Formula & Theory & Remark & Computed band gap (tail states included) [eV] \\
\hline
glassy Si37.5O37.5N25 & r2SCAN & a learned potential made the glass & 3.71 \\